[HSE06] Ba2Sr2SeSTe2 [Pmm2], 1 + 1 superlattice: mean distance from Sr to its 6 nearest neighbours = 3.313 Å